Computed values

amorphous GeO2, one H2 molecule, at one cell's lowest site, centred 2.89 Å from the nearest atom of the undisturbed glass, closest contact H to O 2.75 Å, at rest
functional: r2SCAN+rVV10
remark: a learned potential made the glass
net Bader charge on the molecule: 0.01 e
intramolecular bond length: 0.748 angstrom
maximum host-atom displacement: 0.07 angstrom
E$_{strain}$ (glass): 0.00 eV

GaP, zinc–oxygen defect pair (Zn$_{\mathrm{Ga}}$–O$_{\mathrm{P}}$), charge -1, spin 1/2, about Cs symmetry, nucleus: Zn with 1 O at 2.12 Å and 3 P at 2.38 to 2.40 Å, part of the defect, 3.61 Å from the atom with the most spin
functional: HSE06
remark: this charge is never the stable one; rough, as it's sensitive to the k-mesh; the isotropic part lacks core polarization
⁶⁷Zn Fermi contact parameter a: 2.08 MHz
axial hyperfine parameter b(⁶⁷Zn) (where A∥ = a + 2b): 0.79 MHz

unsupported (001) nanosheet comprising 6 cationic layers of m-ZrO$_2$ (P21/c), 2×1 cell, bare, 1 Al on Zr sites and 1 F on O sites per 54 Å² cell, dopants in the second cation layer
functional: one-shot HSE06 on r2SCAN+rVV10 orbitals and geometries
remark: not checked against measurements
E$_{sol}$ per Al (corundum + HF → monoclinic ZrO$_2$ + H$_2$O): -0.292 eV per Al

initially adsorbate-free W(110) slab with O added at an areal density of 3.5 nm⁻², recoil ejection of W from the surface, outward normal kick, W site with 10 W-W and 1 W-O bonds to the surface, 1.15 Å down from the uppermost atom, 0.85 nm² surface cell at 0 K
functional: r2SCAN
average W-W bond length to the surface before the kick: 2.91 angstrom
pre-recoil W–O bond distance between the kicked species and the surface: 2.06 angstrom
Bader charge on the kicked W atom before the kick: 0.29 e
average net atomic charge (Bader) per O atom bonded to it before the recoil is applied: -1.08 e
average net atomic charge (Bader) per W atom bonded to it before the recoil is applied: 0.13 e

Ge, bismuth–vacancy pair (v$_{\mathrm{Ge}}$–Bi$_{\mathrm{Ge}}$), at the measured lattice, charge 0, spin 1/2, about Cs symmetry, nucleus: Ge with 4 Ge at 2.45 to 2.48 Å, 2.48 Å from the atom with the most spin, mean of 2 alike
functional: DD-PBE0 on HSE06 geometries
remark: probably depends on the cell's size; sensitive to the k-mesh; rough, as it's sensitive to the k-mesh; the isotropic part lacks core polarization
isotropic ⁷³Ge hyperfine constant: -5.95 MHz
anisotropic ⁷³Ge hyperfine coupling constant b (A∥ = a + 2b): -2.35 MHz

single zirconium adatom at an A-type step, with its square microfacet, on Pt(111)
functional: transition-state theory on PBEsol
remark: the same calculation in r2SCAN+rVV10 missed its lab check on barriers; the adatom is metastable, as it's lower once it enters or rearranges the surface; only a scale, as the barrier is under 3 kT
per-path rate constant for adatom hopping on the terrace at 400 °C: 1.6e+11 s⁻¹

free-standing (101) slab of tetragonal (P42/nmc) Hf$_{0.5}$Zr$_{0.5}$O$_2$ with 3 cation layers, indexed with a 3.6 × 3.6 × 5.2 Å unit cell, Hf and Zr alternating plane by plane, lateral cell vectors relaxed, areas per the as-cut cell, unpassivated faces
functional: one-shot HSE06 on r2SCAN+rVV10 orbitals and geometries
remark: this method missed its lab check; the k-mesh can miss a band edge
bulk-referenced ionization potential on the side with the higher vacuum level: 8.30 eV
E$_{vac}$ − E$_{VBM}$(bulk) on the side with the lower vacuum level: 8.27 eV

bare θ-TaN(0001), ending in Ta, surface Ta atom (bonded to 3 N, and to 2 C and Mo of the adsorbate; level with the adsorbate-free surface's top heavy atom) beside reacted Mo(CO)6 (split into C5MoO5 (on Ta) and CO (on Ta)), surface coverage 1.12 nm⁻²
functional: r2SCAN on r2SCAN+rVV10 geometries
remark: the surface is metastable, as it has a lower form; other products may be lower
ground-state QTAIM charge of Ta: 1.50 e
final-state Bader charge of Ta, including the core-hole charge: 0.97 e

amorphous In-Ga-O with In:Ga = 1:5, In atom (bonded to 6 O; 2.93 Å from the defect) at interstitial H (charge +1; as a hydroxyl; nearest metals Ga at 2.3 Å, In at 2.6 Å, Ga at 2.7 Å, In at 2.9 Å and In at 2.9 Å)
functional: r2SCAN
remark: not checked against measurements; a learned potential made the glass; without the cell's charged background, about 0.2 eV higher per unit of positive charge; with the core hole its sign may differ
initial-state In 1s binding energy relative to the average for indium in the defect-free film: 0.25 eV
In 1s BE shift (initial state only, same atom, defective minus pristine): 0.36 eV

isolated Hf atom adsorbed at the B-type ledge of Ag(111) (triangular microfacet geometry)
functional: transition-state theory on RPBE with r2SCAN+rVV10's prefactor
remark: the same calculation in r2SCAN+rVV10 missed its lab check on barriers; the adatom is metastable, as it's lower once it enters or rearranges the surface; only a scale, as the barrier is under 3 kT
periphery-diffusion hopping rate per path along the foot of the step at 250 °C: 1.2e+11 s⁻¹
periphery-diffusion hopping rate per path along the foot of the step at 400 °C: 2.1e+11 s⁻¹

α-Al2O3 (R-3c), C on O's site next to a vacancy of O, net spin 1 μB at charge +1 and 0 μB at charge 0, in a metastable form at charge +1
functional: DD-r2SCAN
total mass-weighted distortion ΔQ (+1/0): 1.51 amu^½ Å
maximum ionic displacement between the +1 and 0 charge states: 0.15 angstrom

clean rutile TiO$_2$(110), ordered monolayer of the sulfonic acid C18H38O3S (R-SO3H → RSO3* + H*, R = octadecyl, H* on a surface anion), 1-molecule cell, 2.61 molecules/nm²
functional: optB88-vdW on rev-vdW-DF2 geometries
remark: this kind of calculation missed its lab check; sensitive to the slab's thickness; such changes were mostly too negative
ΔWF upon coating (vacuum-level offset, band bending not included): -1.05 eV

beta-Ga$_2$O$_3$, iridium at the gallium position (Ir$_{\mathrm{Ga}}$), lowest-energy structure taken separately for each charge
functional: DD-r2SCAN
remark: not checked against measurements
relaxation volume ΔV$_{rel}$ of the 0 charge state: 3.9 Å^3
strain derivative of the formation energy in charge state 0 under tensile biaxial strain in the (001) plane: -83 meV/%
formation energy change per unit tensile strain under [100] uniaxial stress, defect charge 0: -14 meV/%

GaN, nitrogen–iron defect pair (N$_{\mathrm{i}}$–Fe$_{\mathrm{Ga}}$), total magnetic moment 4 μB for q = 0 and 3 μB for q = -1
functional: r2SCAN
remark: such barriers missed their lab check, and real ones can be far lower
E$_b$,n (classical, CC diagram, q = 0 before capture): 0.22 eV
Marcus electron-capture barrier, q = 0: 0.12 eV
nonradiative hole capture barrier in the Marcus approximation, charge state -1 before capture: 1.12 eV

the reaction AlCl3* → AlCl2* + Cl* on Al-terminated Al3Ta(110) precovered with 8.6 Cl per nm², 1.4 nm² cell
functional: harmonic transition-state theory on r2SCAN+rVV10//rev-vdW-DF2
remark: the same calculation in rev-vdW-DF2 missed its lab check on clean surfaces' barriers; the layer has a lower arrangement that the search missed; the barrier may be far too high, as the path may not begin at the reactant's lowest pose; the surface itself rearranges; may include a further rebuilding of the surface; no saddle, and the path may rise further; may be too fast, as any rise to the separated fragments isn't counted
log₁₀ of the reaction probability per gas-surface collision at 300 °C, without blocking by the layer: -14.5

ZrN (Fm-3m), dissolved Mg, rich limits set by the pure elements or spontaneous vacancies, ignoring other compounds
functional: optB86b-vdW on r2SCAN geometries
remark: not checked against measurements
equilibrium activation energy for diffusion by the interstitial mechanism, relative to its most stable site (Zr-rich limit): 9.22 eV
equilibrium activation energy for diffusion by the interstitial mechanism, relative to its most stable site (N-rich limit): 12.04 eV